Calculated properties

Within vdW-DF3-opt1, LaZnAl (space group Pnma) is found to have a calculated bandgap of 0.0 eV.

Within r2SCAN+rVV10, monoclinic CdHg$_{3}$Ge$_{2}$Te$_{8}$ (space group C2) is found to have a calculated bandgap of 0.9 eV.

Within LDA, rhombohedral HfZrAsP(11$\bar{2}$0) surface (space group R3m) (5.5 Å film) is found to have a calculated bandgap of 0.0 eV.

trigonal Ta$_{3}$MoGa$_{2}$C$_{2}$(11$\bar{2}$0) surface (space group P3m1) (7.7 Å film) was studied in HISS+SOC, where its calculated bandgap equals 0.0 eV.

hexagonal Ca$_{5}$Ir$_{3}$S$_{9}$O$_{3}$ (space group P$\bar{6}$2m) was studied in r2SCAN, where its calculated bandgap equals 0.0 eV.

AgMnZrS4 (space group Imma) was studied in r2SCAN (remark: not the ground state), where its calculated bandgap equals 0.0 eV.

Sc5Ir4Ga (space group P4/mmm) was studied in HSE06, where its calculated bandgap equals 0.0 eV.

A (001) thin film of FeRh$_{2}$Al$_{8}$ (about 11 Å thick (on the ordered crystal's own axes)) was studied in SCAN+rVV10 (remark: not the ground state), where its calculated bandgap equals 0.0 eV.